Computed values

Q: What does PBEsol give for InPd2Tm2 (space group #127)?
A: The ΔHf is -0.78 eV/atom.

Q: What does vdW-DF3-opt1 give for Ge2Si2Y3 (space group #12) (remark: doubtful: it includes the strain energy of another functional's geometry)?
A: The ΔHf is -0.82 eV/atom.

Task: estimate the SevenNet-0 (machine-learned potential) result for FeGe4Mn3Y2 (space group #21).
Answer: ΔHf -0.51 eV/atom

Q: What does r²SCAN give for FePd6Zn5 (space group #12)?
A: The ΔHf is -0.51 eV/atom.

Q: What does r²SCAN give for ordered Mg0.6Cd0.2Hg0.2Se0.2Te0.8 (space group #8)?
A: The ΔHf is -0.82 eV/atom.

Task: estimate the HSE06 result for B2GeLa3Rh9 (space group #164).
Answer: ΔHf -0.86 eV/atom

Task: estimate the vdW-DF2 result for β-iron disilicide.
Answer: ΔHf -0.09 eV/atom
Experimentally, FeSi2 (Cmce) has a formation enthalpy of -19.4 kcal/mol (β-lebeauite, 298 K).

Task: estimate the PET-MAD-S 1.6+D3(BJ) (machine-learned potential) result for ClF7H4Na4 (space group #8).
Answer: ΔHf -2.27 eV/atom

Task: estimate the r²SCAN result for AsNaS2 (space group #15).
Answer: ΔHf -0.71 eV/atom

Task: estimate the PET-OMAD-S+D3(BJ) (machine-learned potential) result for a two-dimensional crystal of Br2S2Zr (space group #2) (1-layer-thick film).
Answer: ΔHf -1.35 eV/atom

Task: estimate the r2SCAN+D3(BJ) result for a two-dimensional crystal of TaTe8Zr3 (space group #166) (1-layer-thick film).
Answer: ΔHf -0.77 eV/atom

Q: What does r2SCAN+rVV10 give for Au5Ta (space group #12)?
A: The ΔHf is 0.01 eV/atom.

Task: estimate the PET-MAD-S 1.6 (machine-learned potential) result for Ba2SrCu3As3 (space group R32).
Answer: ΔHf -0.91 eV/atom

Task: estimate the HSE06 result for W4Ir5Zn (space group P4/mmm) (remark: doubtful: it includes the strain energy of another functional's geometry).
Answer: ΔHf -0.34 eV/atom

Task: estimate the LDA result for AsBiCdO5 (space group #2) (remark: doubtful: it includes the strain energy of another functional's geometry).
Answer: ΔHf -1.50 eV/atom

Q: What does rMS-RPBEl give for Ge2MoSi4W2 (space group #107) (remark: doubtful: it includes the strain energy of another functional's geometry)?
A: The ΔHf is -0.26 eV/atom.

Q: What does HSE06 give for K3Na3Nb8O35P5 (space group #155) (remark: doubtful: it includes the strain energy of another functional's geometry)?
A: The ΔHf is -2.61 eV/atom.

Q: What does optB88-vdW give for AlB2-type zirconium boride (remark: doubtful: it includes the strain energy of another functional's geometry)?
A: The ΔHf is -1.01 eV/atom.
Experiment gives ZrB2 (P6/mmm) a formation enthalpy of -73.8 kcal/mol, or -1.07 eV/atom (298 K).

Task: estimate the HSE06 result for BaHfP2 (space group #166) (remark: doubtful: it includes the strain energy of another functional's geometry).
Answer: ΔHf -1.26 eV/atom

Task: estimate the PBEsol result for Ba3O6RuSb2 (space group #164).
Answer: ΔHf -1.79 eV/atom

Q: What does r²SCAN give for Cu2SeSiTe2 (space group #36)?
A: The ΔHf is -0.16 eV/atom.

Task: estimate the PET-OMat-S (machine-learned potential) result for RhPdCuIn (space group F-43m).
Answer: ΔHf -0.30 eV/atom

Task: estimate the r²SCAN result for Mn2FeGeN (space group I4/mcm) (remark: doubtful: a missing or small moment may come from starting with too little spin, or none).
Answer: ΔHf 0.07 eV/atom

Q: What does LDA give for C2N3NbZr4 (space group #160) (remark: doubtful: it includes the strain energy of another functional's geometry)?
A: The ΔHf is -1.69 eV/atom.